orthorhombic Ir₅Pt (Cmmm, No. 65) / hybrid DFT (HSE06) / calculated VBM–CBM gap 0.0 eV